According to r2SCAN+rVV10, an MFM capacitor at V = 0 (film: Pca21 Hf0.5Zr0.5O2 (001), both electrodes: TiN (111) with Ti termination) (8 cation planes thick, ordered alloy, rock-salt TiN strained to fit the film, abrupt single-domain model, polarization counted from cubic fluorite, polarized from bottom to top, with one O vacancy between cation planes 4 and 5 from the bottom, on a site that is fourfold in the bulk, one per 79 Å², neutral cell, planes counted from the interface that the polarization points away from) (remark: not checked against measurements; the film became distorted at an interface) has a density of states at the Fermi level in cation plane 7 of 0.062 per eV per cation and a density of states at the Fermi level in cation plane 8 of 0.32 per eV per cation.

At the r2SCAN+rVV10 level, a short-circuited SrRuO3/PbTiO3/SrRuO3 (001) capacitor with a tetragonal P4mm film and RuO2-terminated electrodes (17 cation planes thick, ending in PbO, cubic perovskite SrRuO3 strained to fit the film, abrupt single-domain model, with Ba in place of all the outermost cations at its top interface, polarized toward the top interface, planes counted from the interface that the polarization points away from) (remark: not checked against measurements) shows a density of states at the Fermi level in cation plane 7 of 1.1e-06 per eV per cation, a density of states at the Fermi level in cation plane 8 of 1.3e-06 per eV per cation, a density of states at the Fermi level in cation plane 9 of 1.9e-06 per eV per cation, a density of states at the Fermi level in cation plane 10 of 7.3e-06 per eV per cation, a density of states at the Fermi level in cation plane 11 of 1.5e-05 per eV per cation and a density of states at the Fermi level in cation plane 12 of 0.00020 per eV per cation.